Simulation summary

Within transition-state theory on rev-vdW-DF2//r2SCAN+rVV10, the reaction Hf(NMe2)4 → C8H23HfN4* + H* (by C-H scission; Hf(NMe2)4 = tetrakis(dimethylamido)hafnium) at a full inhibitor layer of methoxytrimethylsilane (bound by SiMe3(OMe) → SiC4H11O* + ½ H2; 2.7 per nm²), less one molecule per cell, on clean W(110) surface (1.48 nm² cell, gas at 10 Pa) (remark: not checked against measurements; with estimated vibrations) is found to have a log10 of the rate constant of the reverse reaction in s⁻¹ at 250 °C of 1.3 and a log10 of the fraction of impinging molecules that react at 250 °C of -7.7.